| Crystal | System | Method | Remark | Result |
|---|---|---|---|---|
| InGaZnO4 in a low-density amorphous state at 5.53 g/cm³ | O atom (bonded to 2 Ga and 1 Zn; 2.00 Å from the defect) at interstitial H (charge +1; as a hydroxyl; nearest metals Zn at 2.3 Å, Zn at 2.4 Å, In at 2.5 Å, Ga at 2.7 Å and Ga at 3.4 Å) | r2SCAN | not checked against measurements; a learned potential made the glass; without the cell's charged background, about 0.2 eV higher per unit of positive charge; with the core hole its sign may differ | initial-state O 1s binding-energy shift (relative to its element's mean in the defect-free film) 0.02 eV; initial-state O 1s binding-energy shift (relative to the same atom without the defect) 0.04 eV |
| NH2/NH-terminated β-Si3N4(0001) (6.0 NH2 nm⁻², 6.0 NH nm⁻²) | reaction Ru(chd)(CO)3 → Ru(chd)(CO)2* + CO (neutral ligand's displacement; chd = 1,3-cyclohexadiene), 1.50 nm² cell | HSE06-D3(BJ)//r²SCAN+rVV10 | not checked against measurements | adsorption energy before reaction (negative if bound) -0.65 eV; reaction energy (from the separated reactants to the separated products) 0.34 eV; reaction energy (from the separated reactants to the separated products, at the best site found) 0.28 eV; reaction energy (from the separated reactants to the adsorbed products, before desorption) 0.27 eV; desorption energy of the gaseous product 0.08 eV |
| wurtzite-structure Al0.67Sc0.33N with 25% of its cation sites occupied by Ga | stress-free, one quasi-random Al20Sc16Ga12N48 cell | r²SCAN+rVV10 | - | static permittivity perpendicular to c (at fixed strain) 9.88; static permittivity along c (at fixed strain) 12.98 |
| interstitial C at the Σ5 (210)[001] symmetric tilt grain boundary in CsCl-type NiAl | 1.36 solute atoms per nm² | r2SCAN | not checked against measurements | segregation energy from the same sort of site in bulk NiAl (negative if bound) (most stable site) -1.97 eV |